Q: What does DFT-PBEsol give for Ga substituting for Si (site 2 of 2) in CoSi (space group R3) (under +1.6% of biaxial strain in the (111) plane, 1 in 16)?
A: The unit cell dimension a is 6.302 angstrom, the c is 7.559 angstrom, the average of the 13 shortest interatomic distances from the doping site is 2.569 angstrom and the per-atom volume change ΔV/V<sub>0</sub> is 0.626 %.